{"compound": "cubic SrTiO3 (Pm-3m) with Zr on 12.5% of the Ti sites (2.1×10²¹ cm⁻³)", "system": "periodic array of neutral dopants, at the undoped r2SCAN lattice, no spin-orbit coupling", "method": "DFT (r2SCAN)", "remark": "not checked against measurements; forms that distort the whole host were lower", "electron–dopant scattering potential (rms matrix element × cell volume) for states 0.80 Å⁻¹ apart and 0.09 eV from the band edge [eV Å³]": 77}
{"compound": "CO on Mo(321) in the presence of 9.0 nm⁻² of preadsorbed CO", "system": "surface cell area 1.11 nm²", "method": "rev-vdW-DF2", "remark": "the surface itself rearranges; the layer rearranges into a lower form than its reference; the search may have missed a lower arrangement of the layer", "sum of net atomic Bader charges over the adsorbate [e]": -1.61, "work function change upon adsorption, ΔΦ [eV]": 0.11, "largest harmonic frequency of the adsorbed species [cm⁻¹]": 709}
{"compound": "decomposition of adsorbed Al(C₂H₅)₂F to adsorbed Al(C₂H₅)F and adsorbed C₂H₅ on Al/Ru-terminated RuAl(110)", "method": "optB88-vdW//rev-vdW-DF2", "remark": "the same calculation in rev-vdW-DF2 missed its lab check", "reaction barrier measured from the adsorbed reactant [eV]": 0.05, "saddle-point energy with respect to the gaseous reactant [eV]": -1.96}
{"compound": "Er-substituted polar orthorhombic HfO₂ with Er on 6.25% of cation sites and 1.56% of the O sites vacant to compensate it", "system": "(001) layer under equibiaxial strain of -2%, one Hf₃₀Er₂O₆₃ special quasi-random cell, domain-wall-free switching through Pbcm with oxygen displaced across the cation layers", "method": "HSE06 on r²SCAN+rVV10 geometries", "remark": "not checked against measurements", "ferroelectric switching barrier [meV per formula unit]": 163.8}